First-principles data

We ran RPBE on rescaled r2SCAN geometries on the S interstitial (Sᵢ) in tungsten monocarbide (WC) (P6̄m2, No. 187) (S_C plus the kicked-out C atom, p_H₂S = p_H₂ = 1 bar, competing compounds not considered) (remark: not checked against measurements) and found that its log10 of the solubility in S atoms per host atom (100 °C) is -86.4, its log10 of the solubility in S atoms per host atom (400 °C) is -49.0 and its log10 of the solubility in S atoms per host atom (800 °C) is -31.6. When interstitial S in IrSi (Pnma) (under 1 bar each of H2S and H2, if no compound forms) is calculated with RPBE on rescaled r2SCAN geometries (remark: not checked against measurements), the log10 of the solubility in S atoms per host atom (100 °C) is -46.4, the log10 of the solubility in S atoms per host atom (400 °C) is -27.2 and the log10 of the solubility in S atoms per host atom (800 °C) is -18.2.